Mg2Zr4In9Pb (Cm), dopants on nearby sites; MS0 (remark: doubtful: it includes the strain energy of another functional's geometry); energy of the pair relative to the two isolated defects -0.027 eV
V4AgTe8 (F-43m), (001) facet, d_slab = 5.4 Å; DFT-PBEsol; surface energy 0.4 J/m^2
Cu2HgGeSe2Te2 (Fmm2), (110) surface, 8.9 Å film; r²SCAN+SOC (remark: doubtful: it includes the strain energy of another functional's geometry); surface energy 0.5 J/m^2
Ga2Al3PAs4 (R3m), (11-20) facet, d_slab = 4.0 Å; hybrid DFT (HSE06); conduction band minimum below the vacuum level 3.5 eV
Y5AgZn2 (Fmmm); DFT-PBEsol; density of states N(E) averaged over approximately E_F ± 0.4 eV 1.148 states/eV per atom
Y3Ir2Ga9 (C2/m), neutral iridium monovacancy, simulation box of 28 atoms; DFT-PBEsol; density of states N(E) averaged over approximately E_F ± 0.4 eV 0.273 states/eV per atom
Sc4BBr3Cl2 (C2/m), (010) facet, d_slab = 5.4 Å; hybrid DFT (HSE06); work function φ 2.6 eV
W4Rh5Zn (P4/mmm), (101) facet, d_slab = 10.9 Å; r²SCAN+SOC; density of states N(E) averaged over approximately E_F ± 0.2 eV 0.670 states/eV per atom
Sn7Ge2Si5 (Imm2), As substituting for Sn (site 6 of 7), 1 in 14; DFT-PBEsol (remark: doubtful: it relaxed to a cell whose proportions differ from the given one's by over 8%); density of states N(E) averaged over approximately E_F ± 0.4 eV 0.216 states/eV per atom
MgCd4S5 (I-4m2), (100) facet, d_slab = 4.1 Å; PET-OMat-S+D3(BJ) (machine-learned potential); surface energy 0.5 J/m^2
Cd3Zn2S3Te2 (Cm), (010) facet, d_slab = 4.2 Å; AM05; conduction band minimum below the vacuum level 3.1 eV
LiLa2AuO2Se2 (P-4m2); DFT-PBEsol; cell length a 4.084 Å; cell length c 8.927 Å